{"formula": "ScZr6Rh2", "sg": "C2/m", "xc": "r²SCAN", "states at the Fermi level [per eV per atom]": 0.93}
{"formula": "Zr2PdPt", "sg": "Amm2", "xc": "r²SCAN", "states at the Fermi level [per eV per atom]": 0.41}
{"formula": "MnPd6Sb", "sg": "P4/mmm", "xc": "r²SCAN", "states at the Fermi level [per eV per atom]": 0.49}
{"formula": "Y3V2N6", "sg": "I4/mmm", "xc": "r²SCAN", "states at the Fermi level [per eV per atom]": 0.21}